{"formula": "Co₅GaBC", "sg": "#44", "xc": "MACE-MPA-0 (machine-learned potential)", "compression modulus [GPa]": 207}
{"formula": "barium magnesium bismuth hydride BaMgBiH", "sg": "#156", "case": "(112̄0) surface, 9.6 Å slab", "xc": "HISS", "remark": "doubtful: it includes the strain energy of another functional's geometry", "specific surface energy [J/m^2]": 0.57}
{"formula": "CdGeAs2", "sg": "P-4m2", "xc": "r2SCAN meta-GGA", "volume [Å^3/atom]": 25.4}
{"formula": "MnAg2Au6Cu2", "sg": "C2/m", "xc": "MACE-MPA-0 (machine-learned potential)", "Voigt–Reuss–Hill shear modulus [GPa]": 27.54, "E_Hill [GPa]": 76.60, "highest Γ-point phonon frequency of the simulation cell [cm-1]": 175.4, "formation energy referenced to the C2/m phases of MnAu₈Cu₂ and MnAg₈Cu₂ [meV per atom]": -18.28, "ν_H": 0.391, "speed of sound (longitudinal, polycrystalline) [km s⁻¹]": 3.285}
{"formula": "potassium zinc cadmium hydride K₆ZnCdH₁₀", "sg": "#121", "xc": "r2SCAN+D3(BJ)", "volume [Å^3/atom]": 17.4}
{"formula": "Ga₂PAs", "sg": "#11", "case": "(010) surface, 17.6 Å slab", "xc": "MS-B86bl", "remark": "doubtful: it includes the strain energy of another functional's geometry", "specific surface energy [J/m^2]": 0.69}
{"formula": "Au-Cu-In compound Au₃Cu₂In", "sg": "#65", "xc": "GGA-PBEsol", "D(E) averaged from about 0.4 eV below to about 0.4 eV above E_F [states/eV per atom]": 0.293}
{"formula": "IrCoNi2Al4", "sg": "R-3m", "case": "neutral Ni-on-Ir antisite, 32-atom cell, from the pure elements", "xc": "HSE06 hybrid DFT", "remark": "doubtful: it includes the strain energy of another functional's geometry", "ΔE_f [eV]": 1.03}
{"formula": "Sn₅SiGe₆", "sg": "#1", "case": "Pb substituting for Sn (next to 3 Ge and 1 Sn), 1 of 10 replaced", "xc": "HSE06 hybrid DFT", "D(E) averaged from about 0.4 eV below to about 0.4 eV above E_F [states/eV per atom]": 0.057}
{"formula": "barium lutetium bismuth oxide Ba₂LuBiO₆", "sg": "#12", "case": "Si substituting for Bi, 1 of 4 replaced", "xc": "HSE06 hybrid DFT", "substitution energy E_sub [eV]": -2.72}
{"formula": "MnRh6Al5", "sg": "Cmmm", "xc": "DFT-LDA", "calculated band gap E_g [eV]": 0.00}
{"formula": "Sr3Ca2Al5Sn", "sg": "P-6m2", "case": "neutral Ca vacancy, 33-atom cell", "xc": "GGA-PBEsol", "D(E) averaged from about 0.4 eV below to about 0.4 eV above E_F [states/eV per atom]": 0.496}
{"formula": "indium gallium tungsten oxide InGaWO₆", "sg": "#113", "case": "(100) surface, 7.0 Å slab", "xc": "r2SCAN meta-GGA", "specific surface energy [J/m^2]": 1.05}
{"formula": "stannite CZGeS", "case": "Pt substituting for Zn, 1 of 4 replaced", "xc": "r2SCAN+rVV10+SOC", "calculated widest DOS gap near the Fermi level E_F [eV]": 0.391, "calculated HOMO-LUMO gap [eV]": 0.000, "lab value": "undoped Cu2ZnGeS4 (stannite, I-42m): band gap = 2.25 eV (300 K, direct)"}
{"formula": "Y-Au-Zn-Hg compound Y₂Au₂ZnHg₂", "sg": "#8", "xc": "HSE12", "calculated band gap E_g [eV]": 0.00}
{"formula": "Cr-Al compound Cr₂Al₃", "sg": "#213", "xc": "HSE06 hybrid DFT", "remark": "doubtful: it includes the strain energy of another functional's geometry", "ΔH_f [eV/atom]": 0.30, "lab value": "Cr0.4Al0.6 (alloy): formation enthalpy = -3.6 kcal/mol, or -0.156 eV/atom"}
{"formula": "In4P2AsSb", "sg": "P3m1", "case": "(11-20) surface, 6.4 Å film", "xc": "vdW-DF2", "electron affinity [eV]": 4.57}
{"formula": "Co-Pt-Al compound Co₃Pt₂Al", "sg": "#123", "xc": "r2SCAN+rVV10", "remark": "doubtful: it includes the strain energy of another functional's geometry", "ΔH_f [eV/atom]": -0.19}
{"formula": "Hf₂Zr₂P₃O", "sg": "#65", "xc": "MACE-MPA-0 (machine-learned potential)", "formation energy referenced to the Cmmm phases of Zr₄P₃O and Hf₄P₃O [meV per atom]": -17.02}
{"formula": "Mg-La-Au-Sn compound Mg₂La₃Au₃Sn", "sg": "#38", "case": "(010) surface, 19.6 Å slab", "xc": "r2SCAN meta-GGA", "specific surface energy [J/m^2]": 1.14}
{"formula": "La-Ag-Cu compound La₂AgCu", "sg": "#31", "case": "(010) surface, 7.5 Å slab", "xc": "HSE06 hybrid DFT", "D(E) averaged from about 0.2 eV below to about 0.2 eV above E_F [states/eV per atom]": 0.619}
{"formula": "strontium copper selenide SrCu₂Se₂", "sg": "#164", "case": "(112̄0) surface, 6.2 Å slab", "xc": "WC", "IP [eV]": 3.71}
{"formula": "HfZrCuSi4", "case": "(001) film, about 7 Å thick (on the ordered crystal's own axes), with Zn for the outermost Cu", "xc": "HSE06 hybrid DFT", "E_vac − E_F [eV]": 4.39}
{"formula": "cadmium zinc oxide CdZn₄O₅", "sg": "#82", "case": "(100) surface, 11.0 Å slab", "xc": "HSE06 hybrid DFT", "electron affinity [eV]": 4.62}
{"formula": "scandium hafnium nitride Sc₅HfN₆", "sg": "#12", "case": "(010) surface, 9.5 Å slab", "xc": "r2SCAN+SOC", "D(E) averaged from about 0.2 eV below to about 0.2 eV above E_F [states/eV per atom]": 0.222}
{"formula": "Mg2ZnSi", "sg": "Amm2", "xc": "GGA-PBEsol", "D(E) averaged from about 0.2 eV below to about 0.2 eV above E_F [states/eV per atom]": 0.284, "average electron speed at the Fermi level [10⁵ m/s]": 8.779, "Voigt–Reuss–Hill shear modulus [GPa]": 32.92, "E_Hill [GPa]": 83.29, "ν_H": 0.265, "speed of sound (longitudinal, polycrystalline) [km s⁻¹]": 5.685}
{"formula": "HfSe3", "case": "neutral Se vacancy (4-fold site) in a sheet, 32-atom cell, Hf-rich", "xc": "SevenNet-0 (machine-learned potential)", "ΔE_f [eV]": 0.62}
{"formula": "CaV2O6", "sg": "C2/m", "case": "Te substituting for V, 16.7% Te", "xc": "RS-DDH", "calculated widest DOS gap near the Fermi level E_F [eV]": 2.701, "calculated HOMO-LUMO gap [eV]": 1.894, "total spin moment m_s of the cell [μB]": 1, "maximum atom-resolved spin moment [μB]": 0.211}
{"formula": "potassium bismuth oxide KBiO₂", "sg": "#15", "case": "(100) surface, 12.8 Å slab", "xc": "DFT-LDA", "calculated direct band gap [eV]": 1.704}
{"formula": "SnLaBiPbO6", "sg": "R3", "xc": "PBEsol0", "remark": "doubtful: it includes the strain energy of another functional's geometry", "formation energy referenced to the R3 phases of SnBi₂PbO₆ and SnLa₂PbO₆ [meV per atom]": 19.74}
{"formula": "zirconium ruthenium palladium silicide Zr₂Ru₃PdSi₃", "sg": "#38", "case": "(110) surface, 5.3 Å slab", "xc": "r2SCAN meta-GGA", "specific surface energy [J/m^2]": 2.14}
{"formula": "Fe-Pd-Au compound FePd₆Au₅", "sg": "#65", "case": "(010) surface, 11.9 Å slab", "xc": "r2SCAN meta-GGA", "magnetization M [μB/atom]": 0.39}